{"compound": "ordered Mg₀.₅Zn₀.₅Se", "space_group": "No. 186", "system": "(101̄0) facet, film thickness 10.8 Å", "method": "HSE", "E_vac − E_CBM [eV]": 3.68}